{"formula": "Al2ZnW", "sg": "Pmm2, No. 25", "xc": "DFT (r2SCAN)", "average volume per atom [Å³/atom]": 15.0}
{"formula": "In5CoHf", "sg": "P4/mmm, No. 123", "xc": "PET-OMat-S (machine-learned potential)", "ΔE_f [eV atom⁻¹]": -0.04}